First-principles data

| Crystal | System | Method | Remark | Result |
|---|---|---|---|---|
| a 5-layer stack of BN in Ab Bc Ab Bc Ca stacking | sites lettered from the bottom, anions in capitals | HSE06 on r2SCAN+rVV10 geometries | not checked against measurements | mean electrostatic potential at the atomic positions in layer 2 referenced to that in layer 1 (bottom layer counted first) 129.6 mV; mean electrostatic potential at the atomic positions in layer 3 referenced to that in layer 2 (bottom layer counted first) -110.0 mV; mean electrostatic potential at the atomic positions in layer 4 referenced to that in layer 3 (bottom layer counted first) 113.8 mV; mean electrostatic potential at the atomic positions in layer 5 referenced to that in layer 4 (bottom layer counted first) 91.6 mV |
| 5-layer stack of MoS2 in AbA BcB CaC AbA BaB stacking | sites lettered from the bottom, anions in capitals | rev-vdW-DF2 with spin-orbit coupling | not checked against measurements | mean electrostatic potential at the atomic positions in layer 2 referenced to that in layer 1 (bottom layer counted first) -52.8 mV; mean electrostatic potential at the atomic positions in layer 3 referenced to that in layer 2 (bottom layer counted first) -62.9 mV; mean electrostatic potential at the atomic positions in layer 4 referenced to that in layer 3 (bottom layer counted first) -63.3 mV; mean electrostatic potential at the atomic positions in layer 5 referenced to that in layer 4 (bottom layer counted first) -10.3 mV |
| 5-layer stack of WS2 in AbA CaC AbA CaC AcA stacking | sites lettered from the bottom, anions in capitals | rev-vdW-DF2 | not checked against measurements | mean electrostatic potential at the atomic positions in layer 2 referenced to that in layer 1 (bottom layer counted first) 68.5 mV; mean electrostatic potential at the atomic positions in layer 3 referenced to that in layer 2 (bottom layer counted first) -59.8 mV; mean electrostatic potential at the atomic positions in layer 4 referenced to that in layer 3 (bottom layer counted first) 59.7 mV; mean electrostatic potential at the atomic positions in layer 5 referenced to that in layer 4 (bottom layer counted first) -8.4 mV |
| a 4-layer stack of WSe2 in AbA CaC AbA BcB stacking | sites lettered from the bottom, anions in capitals | rev-vdW-DF2 with spin-orbit coupling | not checked against measurements | mean electrostatic potential at the atomic positions in layer 2 referenced to that in layer 1 (bottom layer counted first) 59.9 mV; mean electrostatic potential at the atomic positions in layer 3 referenced to that in layer 2 (bottom layer counted first) -51.6 mV; mean electrostatic potential at the atomic positions in layer 4 referenced to that in layer 3 (bottom layer counted first) -61.5 mV |